Simulation summary

Within SevenNet-0 (machine-learned potential), Ga5PAs4 (space group Imm2) is found to have a formation energy of -0.36 eV/atom.
ordered PtIn$_{0.5}$Ga$_{1.5}$ (space group Pn$\bar{3}$m, #224) was studied in N12, where its formation energy equals -0.49 eV/atom.
ordered GaTe$_{0.25}$Se$_{0.25}$S$_{0.5}$ (space group Cm, #8) was studied in PET-OMAD-S+D3(BJ) (machine-learned potential), where its formation energy equals -0.52 eV/atom.
BaH$_2$TeO$_2$F$_4$ (space group Pmn2$_1$, #31) was studied in PBEsol, where its formation energy equals -2.18 eV/atom.
A 2D form of NpSeO$_5$ (space group P2$_1$/m, #11) (1L) was studied in rVV10, where its formation energy equals -1.96 eV/atom.
Within MACE-MPA-0+D3(BJ) (machine-learned potential), ordered In$_{0.75}$Ga$_{0.25}$Te$_{0.125}$Se$_{0.625}$S$_{0.25}$ (space group Cm, #8) is found to have a formation energy of -0.50 eV/atom.
Within PBEsol, SrCa$_2$Nb$_3$O$_9$ (space group P$\bar{3}$m1, #164) is found to have a formation energy of -2.90 eV/atom.
NbCuAl (space group I4mm, #107) was studied in r2SCAN, where its formation energy equals -0.26 eV/atom.